When CoPtNi (P4/nmm) is calculated with GGA-PBEsol (remark: doubtful), the density of electronic states g(E) within roughly 0.4 eV on either side of the Fermi level is 2.128 states/eV per atom and the spin polarization near E_F is -51.40 %.

We ran GGA-PBEsol on substitutional manganese on the copper site (next to 2 Ag, 6 Cu and 4 Pt) in PtAgCu2 (Pmm2, no. 25) (25% Mn-doped) and found that its density of electronic states g(E) within roughly 0.4 eV on either side of the Fermi level is 0.399 states/eV per atom, its spin polarization near E_F is -3.85 %, its net spin magnetisation per cell is 4.154 μ_B and its maximum local spin moment is 3.672 μ_B.

We ran GGA-PBE on substitutional nitrogen on the carbon site (next to 3 Si and 1 Ta) in TaSiC2 (R3m, no. 160) (1 out of 14) and found that its density of electronic states g(E) within roughly 0.4 eV on either side of the Fermi level is 0.360 states/eV per atom.

We ran r²SCAN on ZrMoS4 (P-6m2, no. 187) and found that its density of electronic states g(E) within roughly 0.4 eV on either side of the Fermi level is 0.157 states/eV per atom.

We ran GGA-PBEsol on Sr2HfNbO6 (P4/mmm, no. 123) and found that its density of electronic states g(E) within roughly 0.4 eV on either side of the Fermi level is 0.200 states/eV per atom.

We ran SCAN on a neutral Ru vacancy in RuRhAl (I4mm) (27-atom cell) and found that its density of electronic states g(E) within roughly 0.4 eV on either side of the Fermi level is 1.032 states/eV per atom.

We ran RPBE on substitutional mercury on the aluminum site (next to 8 Al, 1 Nb and 3 Ta) in ordered Ta0.5Nb0.5Al3 (C2/m, no. 12) (1 out of 18) and found that its density of electronic states g(E) within roughly 0.4 eV on either side of the Fermi level is 0.218 states/eV per atom.

When a neutral arsenic-on-tantalum antisite defect in TaNbAsP (Imm2, no. 44) (periodic cell with 36 atoms) is calculated with GGA-PBE, the density of electronic states g(E) within roughly 0.4 eV on either side of the Fermi level is 0.331 states/eV per atom.

When a neutral silicon monovacancy in ordered MoSi0.5Ge1.5 (Pmc21, no. 26) (periodic cell with 24 atoms) is calculated with GGA-PBEsol, the density of electronic states g(E) within roughly 0.4 eV on either side of the Fermi level is 0.414 states/eV per atom.

When a 2D form of NbSnS4 is calculated with WC, the density of electronic states g(E) within roughly 0.4 eV on either side of the Fermi level is 0.342 states/eV per atom.

When Ge substituting for As in rock-salt SnAs (Fm-3m) (1 in 16) is calculated with LDA, the density of electronic states g(E) within roughly 0.4 eV on either side of the Fermi level is 0.356 states/eV per atom.

When substitutional antimony on the silicon site (next to 4 Si) in Si3C (P-4m2, no. 115) (16.7% Sb-doped) is calculated with r²SCAN, the density of electronic states g(E) within roughly 0.4 eV on either side of the Fermi level is 0.211 states/eV per atom.